Calculated properties

Within DFT (PBEsol), Co4NbTi in No. 216 is found to have a V/N of 12.0 Å^3/atom.